Simulation summary

r²SCAN+rVV10 run on W(110) (clean surface), reaction MoOF4 → MoF4* + O* at a full inhibitor layer of aniline (bound by aniline → C6H6N* + ½ H2; 2.0 per nm²), less one molecule per cell,, cell footprint 1.48 nm² finished: Bader atomic charge of the Mo atom taking part in the reaction, at the transition state = 1.61 e, Bader atomic charge of the O atom taking part in the reaction, at the transition state = -1.14 e